Compound & Symmetry & Theory & ρ$_{calc}$ [g/cc] & E$_{hull}$ (compound itself excluded from the hull) [meV/atom] & Cohesive energy [eV per atom] \\
\hline
ZnRb$_2$SiTe$_4$ & I-42m, tetragonal & DFT-r2SCAN & 4.68 & 7 & 2.84 \\